First-principles data

## monoclinic SnZnSi₂O₆ (C2/c), (001) face, thickness t = 5.1 Å
PBEsol results
electron affinity: 2.8 eV

## monoclinic Sc₂InN₃ (C2/m)
PET-OMat-S (machine-learned potential) results
volume per atom: 12 A^3/atom